DFT results

crystal; system; functional; remark; ΔE_ads (negative means binding) [eV]
SiMe3(NMe2) adsorbed on α-cristobalite SiO2(101) with 4.9 F per nm²; adsorbed without dissociation, 0.61/nm²; rev-vdW-DF2//r²SCAN+rVV10; not checked against measurements; -0.45
TaCl5 on the bare p(2×2)-reconstructed Si(100) surface with buckled dimers; adsorbed without dissociation, 0.85/nm²; ωB97M-V//r²SCAN+rVV10; "the same calculation in r2SCAN+rVV10 missed its lab check; partly dissociated, with a bond stretched by over 18%; at best metastable, as a reacted form is lower in r2SCAN+rVV10"; -2.49
WO2Cl2-adsorbed hydroxylated α-Al2O3 (0001) surface, 15.3 bridging OH groups/nm²; adsorbed without dissociation, 0.73/nm²; ωB97M-V//r²SCAN+rVV10; "not checked against measurements; a bond of the surface opens"; -1.21
AlCl3 adsorbed on fluorinated monoclinic HfO2(-111), with 18.3 F per nm²; coverage 0.76 per nm², intact; r²SCAN+rVV10; "not checked against measurements; counts from the monomer, though the vapour can be largely dimers; the surface is metastable, as it has a lower form; a bond of the surface opens"; -1.54